Calculated properties

## adsorbate-free monoclinic ZrO2(001) surface after reconstruction, recoil ejection of Zr from the surface, kick along the outward normal to the Zr atom, which has 5 Zr-O bonds to the surface and lies 0.92 Å below the highest atom, 1.07 nm² cell at 0 K, one trajectory after a recoil of 12.57 eV, the departing fragment being the kicked atoms with any ligands that hung on them, less any that have broken away
r²SCAN molecular dynamics results
remark: may be off, as the trajectory didn't conserve energy well
surface-normal kinetic energy of the escaping fragment at 10.17 fs: 10.88 eV
surface-normal kinetic energy of the escaping fragment at 22.06 fs: 8.28 eV
surface-normal kinetic energy of the escaping fragment at 35.79 fs: 6.08 eV
surface-normal kinetic energy of the escaping fragment at 48.92 fs: 4.96 eV
surface-normal kinetic energy of the escaping fragment at 66.3 fs: 3.44 eV
surface-normal kinetic energy of the escaping fragment at 86.32 fs: 2.23 eV

## initially adsorbate-free Al(110) slab with Cl added at an areal density of 6.7 nm⁻², recoil ejection of Al from the surface, kick along the outward normal to the Al atom, which has 7 Al-Al and 2 Al-Cl bonds to the surface and lies 2.08 Å below the highest atom, 0.90 nm² cell at 0 K, one trajectory after a recoil of 8.192 eV, the departing fragment being the kicked atoms with any ligands that hung on them, less any that have broken away
r²SCAN molecular dynamics results
surface-normal kinetic energy of the escaping fragment at 143.04 fs: 0.68 eV
surface-normal kinetic energy of the escaping fragment at 162.52 fs: 0.65 eV
surface-normal kinetic energy of the escaping fragment at 188.38 fs: 1.23 eV

## initially adsorbate-free Mo(110) slab with H added at an areal density of 4.8 nm⁻², recoil ejection of MoH from the surface, recoil of 7.958 eV along the outward normal given to the entire MoH group with the ligands it shares with neighbours, 10 Mo–Mo, 1 Mo–H and 2 H–Mo bonds to the surface, Mo 1.10 Å beneath the top atom, cell area 0.84 nm², 0 K, one trajectory, leaving fragment counted as the kicked atoms and ligands that stayed on, excluding any that detached
r²SCAN molecular dynamics results
surface-normal kinetic energy of the escaping fragment at 150.39 fs: 0.65 eV
surface-normal kinetic energy of the escaping fragment at 198.79 fs: 0.40 eV

## rearranged form of amorphous SiO2 with OH, then modified (added HCl: 4.1 per nm²), recoil ejection of SiCl2 from the surface, kick along the outward normal to the group SiCl2 as a whole, which has 2 Si-O bonds to the surface and whose Si lies 2.29 Å below the highest atom, 1.45 nm² cell at 0 K, one trajectory after a recoil of 24.4 eV, the departing fragment being the kicked atoms with any ligands that hung on them, less any that have broken away
r²SCAN molecular dynamics results
remark: a learned potential made the glass
surface-normal kinetic energy of the escaping fragment at 76.45 fs: 5.36 eV
surface-normal kinetic energy of the escaping fragment at 91.45 fs: 4.80 eV
surface-normal kinetic energy of the escaping fragment at 107.95 fs: 4.79 eV